According to PBEsol, a V$_{Al}$-Hf$_{Al}$ pair in wurtzite AlN (No. 186) (in the lowest-energy configuration along its migration path) (remark: a rival form or path lies close; not checked against measurements) has a lowest principal value of the elastic dipole (positive if it expands the crystal) (charge -2, Fermi level at the valence band top) of -13.9 eV, a middle principal value of the elastic dipole (positive if it expands the crystal) (charge -2, Fermi level at the valence band top) of 24.9 eV and a highest principal value of the elastic dipole (positive if it expands the crystal) (charge -2, Fermi level at the valence band top) of 27.7 eV.

According to HSE06, an O$_{i}$-H$_{i}$ pair in low quartz (SiO$_2$) (global-minimum configuration found for each charge state) (remark: not checked against measurements) has a lowest principal value of the elastic dipole (positive if it expands the crystal) (charge +1, Fermi level at the valence band top) of 0.4 eV, a middle principal value of the elastic dipole (positive if it expands the crystal) (charge +1, Fermi level at the valence band top) of 1.5 eV and a highest principal value of the elastic dipole (positive if it expands the crystal) (charge +1, Fermi level at the valence band top) of 4.1 eV.

At the r²SCAN level, the point defect Sb$_{Si}$ in beta-Si$_3$N$_4$ (global-minimum configuration found for each charge state) (remark: not checked against measurements) shows a lowest principal value of the elastic dipole (positive if it expands the crystal) (charge +1, Fermi level at the valence band top) of 14.4 eV, a middle principal value of the elastic dipole (positive if it expands the crystal) (charge +1, Fermi level at the valence band top) of 16.4 eV and a highest principal value of the elastic dipole (positive if it expands the crystal) (charge +1, Fermi level at the valence band top) of 16.4 eV.

At the r²SCAN level, the point defect In$_{Zn}$ in InGaZnO$_4$ (No. 10) (ordered-cation model, ground-state structure for each q) (remark: not checked against measurements) shows a lowest principal value of the elastic dipole (positive if it expands the crystal) (charge +1, Fermi level at the valence band top) of 6.5 eV, a middle principal value of the elastic dipole (positive if it expands the crystal) (charge +1, Fermi level at the valence band top) of 8.7 eV and a highest principal value of the elastic dipole (positive if it expands the crystal) (charge +1, Fermi level at the valence band top) of 12.7 eV.

According to HSE06, a V$_{Zn}$-Si$_{Zn}$ pair in zincite (ZnO) (in the lowest-energy configuration along its migration path) (remark: a rival form or path lies close; not checked against measurements) has a lowest principal value of the elastic dipole (positive if it expands the crystal) (charge 0) of -3.5 eV, a middle principal value of the elastic dipole (positive if it expands the crystal) (charge 0) of -2.6 eV and a highest principal value of the elastic dipole (positive if it expands the crystal) (charge 0) of 0.2 eV.

According to DD-r2SCAN, the point defect V$_{Hf}$ in HfO$_2$ (No. 29) (global-minimum configuration found for each charge state) (remark: a doubtful state; not checked against measurements) has a lowest principal value of the elastic dipole (positive if it expands the crystal) (charge -4, Fermi level at the valence band top) of 8.2 eV, a middle principal value of the elastic dipole (positive if it expands the crystal) (charge -4, Fermi level at the valence band top) of 20.0 eV and a highest principal value of the elastic dipole (positive if it expands the crystal) (charge -4, Fermi level at the valence band top) of 21.1 eV.

At the HSE06 level, the point defect Au$_{C}$ in C (No. 227) (global-minimum configuration found for each charge state) (remark: the spin is unsure) shows a lowest principal value of the elastic dipole (positive if it expands the crystal) (charge +1, Fermi level at the valence band top) of 33.7 eV, a middle principal value of the elastic dipole (positive if it expands the crystal) (charge +1, Fermi level at the valence band top) of 48.1 eV and a highest principal value of the elastic dipole (positive if it expands the crystal) (charge +1, Fermi level at the valence band top) of 48.1 eV.

At the HSE06 level, a B$_{Si}$-B$_{Si}$ pair in 4H-SiC (global-minimum configuration found for each charge state) (remark: not checked against measurements) shows a lowest principal value of the elastic dipole (positive if it expands the crystal) (charge 0) of -20.3 eV, a middle principal value of the elastic dipole (positive if it expands the crystal) (charge 0) of -16.1 eV and a highest principal value of the elastic dipole (positive if it expands the crystal) (charge 0) of -5.9 eV.

At the r²SCAN level, the point defect Be$_{Ga}$ in wurtzite GaN (global-minimum configuration found for each charge state) (remark: not checked against measurements) shows a lowest principal value of the elastic dipole (positive if it expands the crystal) (charge -1, Fermi level at the valence band top) of -9.7 eV, a middle principal value of the elastic dipole (positive if it expands the crystal) (charge -1, Fermi level at the valence band top) of -9.7 eV and a highest principal value of the elastic dipole (positive if it expands the crystal) (charge -1, Fermi level at the valence band top) of -6.6 eV.

According to DD-r2SCAN, the point defect N$_{i}$ in c-In$_2$O$_3$ (global-minimum configuration found for each charge state) (remark: the supercell may bias an open shell's anisotropy; not checked against measurements) has a lowest principal value of the elastic dipole (positive if it expands the crystal) (charge +2, Fermi level at the valence band top) of 6.9 eV, a middle principal value of the elastic dipole (positive if it expands the crystal) (charge +2, Fermi level at the valence band top) of 14.1 eV and a highest principal value of the elastic dipole (positive if it expands the crystal) (charge +2, Fermi level at the valence band top) of 20.0 eV.

At the r²SCAN level, a V$_{Ga}$-In$_{Ga}$ pair in β-Ga$_2$O$_3$ (global-minimum configuration found for each charge state) (remark: the supercell may bias an open shell's anisotropy; not checked against measurements) shows a lowest principal value of the elastic dipole (positive if it expands the crystal) (charge -2, Fermi level at the valence band top) of -3.0 eV, a middle principal value of the elastic dipole (positive if it expands the crystal) (charge -2, Fermi level at the valence band top) of 13.0 eV and a highest principal value of the elastic dipole (positive if it expands the crystal) (charge -2, Fermi level at the valence band top) of 15.9 eV.

According to HSE06, interstitial Au in diamond cubic Si (Fd-3m) (in the lowest form on its migration path) (remark: the same calculation in r2SCAN missed its lab check) has a lowest principal value of the elastic dipole (positive if it expands the crystal) (charge +1, Fermi level at the valence band top) of 8.8 eV, a middle principal value of the elastic dipole (positive if it expands the crystal) (charge +1, Fermi level at the valence band top) of 12.4 eV and a highest principal value of the elastic dipole (positive if it expands the crystal) (charge +1, Fermi level at the valence band top) of 12.4 eV.